Simulation summary

- rhombohedral BiSc3Te2 (R-3m, no. 166): r²SCAN+D4 V/N 25.9 Å3/atom